When a copper-on-silicon substitution (Cu_Si) in 4H-silicon carbide (polytype 4H, site Si(h), charge state 0, 3 unpaired e⁻, defect conc. 1E20/cm³) is calculated with PBEsol (partly with r2SCAN force constants) + T-matrix and Boltzmann transport (remark: the same calculation in r2SCAN missed its lab check; leaves out scattering by the defect's spin or reorientation; from a small supercell, whose images affect the defect strongly), the ⟨τph-def⁻¹⟩ at 2 THz (IFC perturbation only) is 0.14 ns⁻¹, the ⟨τph-def⁻¹⟩ at 3 THz (IFC perturbation only) is 0.71 ns⁻¹, the ⟨τph-def⁻¹⟩ at 4 THz (IFC perturbation only) is 2.4 ns⁻¹, the ⟨τph-def⁻¹⟩ at 6 THz (IFC perturbation only) is 26 ns⁻¹, the ⟨τph-def⁻¹⟩ at 8 THz (IFC perturbation only) is 120 ns⁻¹ and the ⟨τph-def⁻¹⟩ at 12 THz (IFC perturbation only) is 89 ns⁻¹.